According to SevenNet-0 (machine-learned potential), ZrTi3O2S2 (space group P3m1) (remark: doubtful: it relaxed to a cell whose proportions differ from the given one's by over 8%) has an atomic volume of 13.0 Å³ per atom.

At the DFT (LDA) level, YPd7 (space group Fm-3m) shows an atomic volume of 15.2 Å³ per atom.